{"compound": "an isolated pair of neutral Mn and Co atoms", "system": "lowest electronic state found, relative to the separate atoms", "method": "scalar-relativistic CCSD(T)", "remark": "not checked against measurements", "interaction energy (0.6 Å apart) [eV]": 565.0, "interaction energy (0.7 Å apart) [eV]": 306.6, "interaction energy (0.8 Å apart) [eV]": 176.0, "interaction energy (0.9 Å apart) [eV]": 103.4, "interaction energy (1 Å apart) [eV]": 60.25, "interaction energy (1.1 Å apart) [eV]": 34.94}
{"compound": "reaction Rh(acac)(CO)2* → Rh(CH3C(O)CHC(CH2)O)(CO)2* + H* on Rh(111) precovered with 5.1 O per nm²", "system": "1.57 nm² cell, acac: acetylacetonate", "method": "harmonic transition-state theory on RPBE//rev-vdW-DF2", "remark": "may be too fast, as any rise to the separated fragments isn't counted", "log10 of the reaction probability per collision from the gas (300 °C, if the layer doesn't block it)": -13.7}
{"compound": "polar orthorhombic (Pca21) HfO2 with Sb on 18.8% of the cation sites and compensating vacancies on 4.69% of the O sites", "system": "stress-free, one quasi-random Hf26Sb6O61 cell, uniform polarization reversal with the polar and spacer layers swapping roles", "method": "PBEsol", "remark": "the same calculation in r2SCAN+rVV10 missed its lab check; another path to the same state is lower; real films switch at far lower fields", "intrinsic coercive field from the path's steepest slope (forward) [MV/cm]": 8.9, "intrinsic coercive field from the path's steepest slope (backward) [MV/cm]": 3.3}
{"compound": "α-quartz SiO2(0001) with 9.7 F per nm²", "system": "etch step (*O)2SiF2 + CH3F(g) → (*O)SiF3 + *OCH3 (CH3F breaking the Si-O back bond), 1.44 nm² cell", "method": "r2SCAN+rVV10", "zero-point correction to the activation barrier (from the adsorbed state) [eV]": -0.03, "zero-point correction to the transition-state energy (relative to the separated reactants) [eV]": 0.00, "zero-point correction to the adsorption energy before reaction [eV]": 0.04, "zero-point correction to the reaction energy (from the separated reactants to the product) [eV]": 0.10}
{"compound": "gaseous PbOF2", "system": "name: difluorooxolead", "method": "r2SCAN-D4//ωB97X-D3(BJ)", "remark": "not checked against measurements; not a one-electron transition, so may not be a spectrum's first strong band", "anion vertical detachment energy [eV]": 4.38}
{"compound": "vacancy-compensated Y-doped Pca2₁ Hf₀.₅Zr₀.₅O₂, Y on 6.25% of cation sites and vacancies on 1.56% of O sites", "system": "clamped to the polar phase's (111) plane at -2% biaxial strain, in its own lowest orientation, one quasi-random Hf15Zr15Y2O63 cell", "method": "PBEsol", "remark": "not checked against measurements", "energy relative to the polar Pca21 film [meV per formula unit]": -0.6}
{"compound": "gas-phase ion-pair formation e⁻ + SiH(NMe2)3 → Si(NMe2)3⁺ + H⁻ + e⁻", "method": "ωB97M-V//ωB97X-D3(BJ)", "remark": "not checked against measurements", "thermochemical threshold energy at 0 K [eV]": 8.07}
{"compound": "Zn/V co-doped rocksalt AlN with 4.17% Zn and 2.08% V on the cation sites", "system": "stress-free, one quasi-random Al45Zn2VN48 cell", "method": "r2SCAN+rVV10", "mean Bader charge of Al [e]": 2.54, "mean Bader charge of V [e]": 2.08, "mean Bader charge of Zn [e]": 1.22, "mean Bader charge of N [e]": -2.48}
{"compound": "initially bare wurtzite ZnO(10-10), after replacing 6.0 O per nm² by S", "system": "reaction O(surface) + 1/2 S2(g) → S(surface) + 1/2 O2(g), 1.34 nm² cell", "method": "RPBE//r2SCAN+rVV10", "remark": "not checked against measurements", "mean reaction energy (from zero up to this coverage) [eV]": 0.75}
{"compound": "transfer of CH₃CH(CH₂)CH₃ from adsorbed Al(CH₃CH(CH₂)CH₃)(Me-amd) onto the Al/Ni-terminated NiAl(110) surface to leave adsorbed Al(Me-amd)", "system": "Me-amd: N,N'-dimethylacetamidinate", "method": "harmonic transition-state theory on RPBE//rev-vdW-DF2", "log10 of the forward rate constant in s⁻¹ (200 °C)": 5.6, "log10 of the forward rate constant in s⁻¹ (300 °C)": 7.0, "log10 of the forward rate constant in s⁻¹ (400 °C)": 8.0, "log10 of the backward rate constant in s⁻¹ (300 °C, per site at unit coverages)": 8.5}
{"compound": "gas-phase reaction AlH2(CH2CHCH2) → AlH + CH3CHCH2", "method": "transition-state theory on CCSD(T)//PBE0-D3(BJ) with Lindemann falloff", "remark": "the same calculation in ωB97M-V missed its lab check on main-group rates", "log10 of the rate constant in s⁻¹ (300 °C, in 100 Pa of N2)": 1.4}
{"compound": "interstitial N₂ in amorphous In-Zn-O (In:Zn = 5:1)", "system": "at a site beside a void where it rests at charge 0 as an N2 molecule, with N bonded to In at 2.53 Å, and N bonded to no metal, Fermi level at the conduction band minimum, against N2 gas", "method": "DD-PBE0", "remark": "a learned potential made the glass; not checked against measurements; without dispersion; one site in one model", "formation energy (charge 0) [eV]": 1.23}
{"compound": "gaseous AlMeEt", "system": "name: ethyl(methyl)aluminium", "method": "ωB97M-V//ωB97X-D3(BJ)", "Al 3p share of the extra electron's orbital in the relaxed anion [%]": 37, "Al 3s share of the extra electron's orbital in the relaxed anion [%]": 32, "C 2p share of the extra electron's orbital in the relaxed anion [%]": 11, "H 1s share of the extra electron's orbital in the relaxed anion [%]": 6, "C 2s share of the extra electron's orbital in the relaxed anion [%]": 4, "share of the extra electron's orbital in the relaxed anion that lies outside the free atoms' occupied shells [%]": 10}
{"compound": "*CH₂NH → *CH₂ + *NH on the Si-terminated (111) facet of CoSi₂", "method": "harmonic transition-state theory on r2SCAN+rVV10//rev-vdW-DF2", "remark": "the same calculation in rev-vdW-DF2 missed its lab check on barriers; the barrier may be too low, as DFT didn't follow the whole path", "log10 of the forward rate constant in s⁻¹ (200 °C)": 2.6, "log10 of the forward rate constant in s⁻¹ (300 °C)": 4.5, "log10 of the forward rate constant in s⁻¹ (400 °C)": 5.9, "log10 of the backward rate constant in s⁻¹ (300 °C, per site at unit coverages)": 7.0, "log10 of the reaction probability per collision from the gas (300 °C)": 0.0}
{"compound": "a-HfO₂ with an OH site density of 6.7 sites/nm²", "system": "bis(ethylcyclopentadienyl)ruthenium adsorbed on a full inhibitor layer of aniline (bound by aniline + OH* → C6H6N* + H2O; 4.2 per nm²), 1.19 nm² cell", "method": "transition-state theory on HSE06-D3(BJ)//r2SCAN+rVV10", "remark": "not checked against measurements; one patch of a glass that a learned potential made; with estimated vibrations", "Arrhenius activation energy of molecular desorption (250 °C) [eV]": 0.72, "log10 of the rate constant of molecular desorption in s⁻¹ (150 °C)": 9.6, "log10 of the rate constant of molecular desorption in s⁻¹ (250 °C)": 11.3, "log10 of the rate constant of molecular desorption in s⁻¹ (350 °C)": 12.4}
{"compound": "gallium nitride", "system": "interstitial Mg atom (Mgᵢ)", "method": "HSE06 + a hydrogenic model with r2SCAN's band mass", "remark": "a lower state may be missing; the host's gap may be too narrow; this method missed its lab check", "transition level above valence band (+2/+1) [eV]": 3.10, "transition level below conduction band (+2/+1) [eV]": 0.11, "transition level above valence band (+1/0) [eV]": 3.19, "transition level below conduction band (+1/0) [eV]": 0.03}
{"compound": "amorphous In-Zn-O with In:Zn = 1:3", "system": "O atom (bonded to 4 Zn; 3.58 Å from the defect) at interstitial H (charge -1; as a hydroxyl; nearest metals Zn at 2.0 Å, Zn at 2.2 Å, Zn at 2.6 Å, In at 2.6 Å and Zn at 2.7 Å)", "method": "LAK on r2SCAN geometries", "remark": "such values missed their lab check; a learned potential made the glass; it may ionize in a larger cell; metals trap two of the electrons, and in HSE06 such forms are almost never as stable as charge +1", "quadrupole coupling C_Q of ¹⁷O [MHz]": -1.09}
{"compound": "Mo/Mo(110), single adatom at a close-packed step with alternating Mo and Cu edge atoms", "method": "PBEsol", "remark": "the same calculation in r2SCAN+rVV10 missed its lab check on metal adatoms; the adatom is metastable, as it's lower once it enters or rearranges the surface; the added element's arrangement is assumed", "adsorption energy at the step's foot, from the free atom (negative if bound) [eV]": -6.555}
{"compound": "gaseous SnCl4(NH3)⁺", "system": "doublet, cation of: amminetetrachlorotin", "method": "ωB97X-D3(BJ)", "shortest Sn-Cl distance (center to ligand) [Å]": 2.253, "longest Sn-Cl distance (center to ligand) [Å]": 2.506, "Sn-N distance [Å]": 2.227, "smallest Cl-Sn-Cl angle [degrees]": 66, "largest Cl-Sn-Cl angle [degrees]": 122, "smallest Cl-Sn-N angle [degrees]": 90}
{"compound": "Si(001)-(2×1) surface terminated with hydrogen except at the reaction site", "system": "band of the bend of GeH bonded to Ge and two Si (2 modes per cell) at the reacting site after the step SbH3(g) → SbH2* + H* (at the two atoms of one dimer (bare Ge and bare Ge)), 2.4 nm² cell", "method": "PBEsol", "remark": "not checked against measurements; the product may have lower forms", "infrared intensity (per cell, field normal to the surface) [km/mol]": 0.5}
{"compound": "Pt (111), bare", "system": "reaction AcOH → C2H3O2* + H* (by C-H scission; AcOH = acetic acid), 1.07 nm² cell", "method": "rev-vdW-DF2//r2SCAN+rVV10", "remark": "r2SCAN+rVV10 missed its lab check on barriers; its electronic state is in doubt", "activation barrier (from the adsorbed state) [eV]": 1.07, "transition-state energy (relative to the separated reactants) [eV]": 0.42}
{"compound": "interstitial O in loosely packed, low-density amorphous InGaZnO₄ (4.75 g/cm³)", "system": "at a site where it rests at charge 0 as a peroxide ion, with O bonded to Ga at 1.90 Å, Ga at 1.95 Å, and O bonded to Zn at 2.07 Å, In at 2.33 Å, Fermi level at the conduction band minimum, against ½O2", "method": "HSE06", "remark": "a learned potential made the glass; not checked against measurements, and a related check on crystals missed; one site in one model", "formation energy (charge 0) [eV]": 1.01, "formation energy (charge -2) [eV]": -1.11}
{"compound": "w-Zn₀.₆₇Mg₀.₃₃O:Be with Be at 16.7% of cation sites", "system": "stress-free, one quasi-random Zn24Mg16Be8O48 cell", "method": "r2SCAN+rVV10", "remark": "not checked against measurements", "lattice constant a [Å]": 3.149, "lattice constant c [Å]": 5.006}
{"compound": "W-substitutional In in freestanding ML 2H-WSe₂", "method": "r2SCAN+rVV10", "remark": "a lower bound, as the guest's own compounds aren't counted; not checked against measurements", "formation energy when neutral (W-rich, with In from solid In) [eV]": 3.81, "formation energy when neutral (Se-rich, with In from solid In) [eV]": 2.19}
{"compound": "interstitial O in amorphous In-Zn oxide (In:Zn = 1:1)", "system": "at a site where it rests at charge 0 as a peroxide ion, with O bonded to Zn at 1.99 Å, Zn at 2.16 Å, In at 2.21 Å, and O bonded to Zn at 2.12 Å, Zn at 2.19 Å, In at 2.30 Å", "method": "r²SCAN", "remark": "a learned potential made the glass; not checked against measurements, and a related check on crystals missed; a single hole may be bound too weakly; one site in one model", "transition level below conduction band (0/-1) [eV]": 0.28, "transition level below conduction band (-1/-2) [eV]": 0.45, "transition level above valence band (0/-1) [eV]": 0.71, "transition level above valence band (-1/-2) [eV]": 0.54}
{"compound": "Cu (111), bare", "system": "tetrakis(dimethylamido)hafnium adsorbed on a full inhibitor layer of methanethiol (bound by MeSH → CH3S* + ½ H2; 6.1 per nm²), less one molecule per cell,, 1.48 nm² cell", "method": "optB88-vdW//r2SCAN+rVV10", "remark": "not checked against measurements; the inhibitors move aside, over an unknown barrier", "molecular adsorption energy (negative if bound) [eV]": -0.64}
{"compound": "H atom transfer from adsorbed SiHCH3 to the Si-terminated (112) surface of tetragonal MoSi2, leaving SiCH3*", "method": "harmonic transition-state theory on optB88-vdW//rev-vdW-DF2", "remark": "the same calculation in rev-vdW-DF2 missed its lab check on barriers; the surface itself rearranges", "log10 of the backward rate constant in s⁻¹ (300 °C, per site at unit coverages)": 5.9}
{"compound": "Si substituting for Hf in amorphous HfO₂ sandwiched between Pt(111) electrodes", "system": "3.2 Å from the electrode's outer plane at interface 1, in the amorphous HfO2, at a site bonded to 6 O, 9.9×10¹³ per cm²", "method": "PBEsol", "remark": "one site in one model; another form of the defect shifts it differently; only its sign was checked against measurements", "shift of the electron barrier (positive if the effective work function rises) [eV]": 0.43}
{"compound": "gas-phase ion-pair formation e⁻ + Me2CO → CH3CO⁺ + CH3⁻ + e⁻", "system": "parent molecule: acetone", "method": "B2GP-PLYP-D3(BJ)//ωB97X-D3(BJ)", "remark": "not checked against measurements", "thermochemical threshold energy at 0 K [eV]": 10.44}
{"compound": "carbon", "space_group": "Fd3̄m, cubic", "system": "under a constant hydrostatic pressure of 4 GPa, in tension along [100], other stresses relaxed, stress and strain counted from the hydrostatic state", "method": "PBEsol", "true tensile stress (at 30% tensile strain) [GPa]": 210.4}
{"compound": "dissociation of adsorbed CH₃C(CH₂)CH₂ into adsorbed trimethylenemethane and H on Ru(101̄1)", "system": "tmm: trimethylenemethane", "method": "harmonic transition-state theory on RPBE//rev-vdW-DF2", "log10 of the forward rate constant in s⁻¹ (200 °C)": 7.5, "log10 of the forward rate constant in s⁻¹ (300 °C)": 8.4, "log10 of the forward rate constant in s⁻¹ (400 °C)": 9.0, "log10 of the backward rate constant in s⁻¹ (300 °C, per site at unit coverages)": 6.6}
{"compound": "gas-phase ion-pair formation e⁻ + MnMe2 → MnMe⁺ + CH3⁻ + e⁻", "method": "r2SCAN-D4//ωB97X-D3(BJ)", "remark": "not checked against measurements", "thermochemical threshold energy at 0 K [eV]": 9.26}